Simulation summary

- C6H9N3S2 [P21], +3% biaxial strain in the (001) plane, other dimensions held: DFT (LDA) effective mass of electrons 1.98 mₑ
- Cs2Au2HfSe4 [C222]: SCAN effective mass of electrons 0.25 mₑ